First-principles data

Task: estimate the PBEsol+DMFT at 600 K with a fixed double counting, paramagnetic result for Fe7P in Im-3m (double counting: fixed, kelvin: 600).
Answer: DMFT bandgap E_g in the PM phase 0.0 eV, largest long-lived local moment along one axis in paramagnetic DMFT 2.3 μB and largest DMFT instantaneous local moment m_inst along the spin quantisation axis 2.58 μB

Q: What does PBEsol+DMFT at 600 K, paramagnetic give for α-MnNaO2 (double counting: following, kelvin: 600)?
A: The DMFT bandgap E_g in the PM phase is 2.5 eV, the largest long-lived local moment along one axis in paramagnetic DMFT is 3.9 μB and the largest DMFT instantaneous local moment m_inst along the spin quantisation axis is 3.98 μB.

Q: What does PBEsol+DMFT at 600 K with a fixed double counting, paramagnetic give for Ge2MnNdNi in I-4m2 (double counting: fixed, kelvin: 600) (remark: 4f levels left out; 4f moments left out)?
A: The DMFT bandgap E_g in the PM phase is 0.0 eV, the largest long-lived local moment along one axis in paramagnetic DMFT is 3.1 μB and the largest DMFT instantaneous local moment m_inst along the spin quantisation axis is 3.37 μB.

Q: What does PBEsol+DMFT at 600 K, paramagnetic give for HgV4O8 in I4/m (double counting: following, kelvin: 600)?
A: The DMFT bandgap E_g in the PM phase is 0.0 eV, the mass enhancement m*/m from DFT+DMFT is 2.4, the DMFT electronic specific heat coefficient per formula unit is 142.4 mJ/(mol K²), the largest long-lived local moment along one axis in paramagnetic DMFT is 0.8 μB and the largest DMFT instantaneous local moment m_inst along the spin quantisation axis is 1.65 μB.

Task: estimate the PBEsol+DMFT at 600 K with a fixed double counting, paramagnetic result for CoPtBe2 in Fm-3m (double counting: fixed, kelvin: 600).
Answer: DMFT bandgap E_g in the PM phase 0.0 eV, mass enhancement m*/m from DFT+DMFT 1.4, DMFT electronic specific heat coefficient per formula unit 3.7 mJ/(mol K²), largest long-lived local moment along one axis in paramagnetic DMFT 0.2 μB and largest DMFT instantaneous local moment m_inst along the spin quantisation axis 1.31 μB

Q: What does PBEsol+DMFT at 600 K with U = 4.8 eV, paramagnetic give for Ba2FeO6Ru in Fm-3m (u: 4.8, double counting: following, kelvin: 600)?
A: The DMFT bandgap E_g in the PM phase is 0.8 eV, the largest long-lived local moment along one axis in paramagnetic DMFT is 4.5 μB and the largest DMFT instantaneous local moment m_inst along the spin quantisation axis is 4.59 μB.

Task: estimate the PBEsol+DMFT at 600 K, paramagnetic result for O4RuV in Cc (double counting: following, kelvin: 600).
Answer: DMFT bandgap E_g in the PM phase 0.0 eV, mass enhancement m*/m from DFT+DMFT 1.7, DMFT electronic specific heat coefficient per formula unit 15.1 mJ/(mol K²), largest long-lived local moment along one axis in paramagnetic DMFT 0.5 μB and largest DMFT instantaneous local moment m_inst along the spin quantisation axis 1.50 μB

Q: What does PBEsol+DMFT at 600 K with a fixed double counting, paramagnetic give for Li2NiN in P6/mmm (double counting: fixed, kelvin: 600)?
A: The DMFT bandgap E_g in the PM phase is 0.0 eV, the mass enhancement m*/m from DFT+DMFT is 1.9, the DMFT electronic specific heat coefficient per formula unit is 6.4 mJ/(mol K²), the largest long-lived local moment along one axis in paramagnetic DMFT is 0.3 μB and the largest DMFT instantaneous local moment m_inst along the spin quantisation axis is 1.10 μB.

Q: What does PBEsol+DMFT at 600 K with J = 0.78 eV and a fixed double counting, paramagnetic give for BeCo2Ni3 in P4/mmm (j: 0.78, double counting: fixed, kelvin: 600)?
A: The DMFT bandgap E_g in the PM phase is 0.0 eV, the mass enhancement m*/m from DFT+DMFT is 2.2, the DMFT electronic specific heat coefficient per formula unit is 84.8 mJ/(mol K²), the largest long-lived local moment along one axis in paramagnetic DMFT is 1.0 μB and the largest DMFT instantaneous local moment m_inst along the spin quantisation axis is 1.65 μB.

Task: estimate the PBEsol+DMFT at 600 K, paramagnetic result for AgO5Pt2 in C2/c (double counting: following, kelvin: 600).
Answer: DMFT bandgap E_g in the PM phase 0.0 eV, mass enhancement m*/m from DFT+DMFT 1.0, DMFT electronic specific heat coefficient per formula unit 9.7 mJ/(mol K²), largest long-lived local moment along one axis in paramagnetic DMFT 0.0 μB and largest DMFT instantaneous local moment m_inst along the spin quantisation axis 0.37 μB

In experiments on O2V (phase not stated), the band gap is 0.67 eV (semiconducting state, below transition).
Task: estimate the PBEsol+DMFT at 300 K with a fixed double counting, paramagnetic result for O2V in Pbcn (double counting: fixed, kelvin: 300).
Answer: DMFT bandgap E_g in the PM phase 0.0 eV, mass enhancement m*/m from DFT+DMFT 2.5, DMFT electronic specific heat coefficient per formula unit 21.1 mJ/(mol K²), largest long-lived local moment along one axis in paramagnetic DMFT 0.6 μB and largest DMFT instantaneous local moment m_inst along the spin quantisation axis 1.62 μB

Q: What does PBEsol+DMFT at 1200 K with a fixed double counting, paramagnetic give for AsFe7 in I4/mmm (double counting: fixed, kelvin: 1200)?
A: The DMFT bandgap E_g in the PM phase is 0.0 eV, the largest long-lived local moment along one axis in paramagnetic DMFT is 2.4 μB and the largest DMFT instantaneous local moment m_inst along the spin quantisation axis is 2.68 μB.